r²SCAN+rVV10 run on pristine Cu(111), reaction SiMe3(NEt2) → SiMe3* + NEt2* (SiMe3(NEt2) = (diethylamino)trimethylsilane), in-plane cell area 0.88 nm² (remark: crowded by its periodic images) finished: d_TS(Si–N) of the bond cleaved in the reaction = 2.35 Å, lower bound on the imaginary frequency along the reaction coordinate at the transition state = 138 cm⁻¹
r2SCAN run on In-Ga-Zn oxide (amorphous, 2:3:1 metal atomic ratio), O atom (bonded to 2 In and 1 Ga at 1.87 to 2.20 Å), quenched sample no. 1, free of defects (remark: such values missed their lab check; a learned potential made the glass) finished: ¹⁷O quadrupole coupling constant (C_Q) = 5.31 MHz, η_Q = 0.29
rev-vdW-DF2//r²SCAN+rVV10 run on bare W(110), full inhibitor layer of 2,2,6,6-tetramethyl-3,5-heptanedione (enol) (bound by Hthd → C11H19O2* + ½ H2), 1.48 nm² cell, 1.3 molecules per nm² (remark: r2SCAN+rVV10 missed its lab check on layers' densities and losses; this form may be reached only by further steps) finished: total reaction energy of the layer divided by its number of molecules = -3.22 eV, reaction energy for re-adsorption of the most weakly bound molecule = -3.24 eV
r²SCAN-D4/SMD//B3LYP-D4 run on aq. ClO⁻ oxidation of GeH2(SiH3)-SiH3 (Ge-Si bond, cluster model for SiGe), pathway other than the lowest located, oxidation via two or more elementary steps, 3 additional waters treated explicitly, 1 molar etchant (remark: this method missed its lab check; ωB97M-V's barriers for Ge and SiGe are far above those from measured etch rates) finished: overall free-energy barrier ΔG‡ (25 °C, largest climb from the reactants or any earlier minimum) = 41.8 kJ/mol